Calculated properties

HISS predicts that the As_{Si}–H_{i} center in quartz (silicon dioxide) (P3221) (net spin 0 μB at charge 0 and 1 μB at charge -1) (remark: it has rearranged away from the named sites; one charge is never the lowest (negative U); one vibration describes it poorly; such values missed their lab check) has a Huang-Rhys parameter for charge state 0, from the relaxed geometry of charge state -1 of 98, an effective phonon energy ħΩ in charge state 0, along the 0/-1 configuration coordinate of 28 meV, an effective phonon energy ħΩ in charge state -1, along the 0/-1 configuration coordinate of 27 meV and a full width at half maximum of the emission band at 0 K for hole capture at charge -1 of 0.59 eV.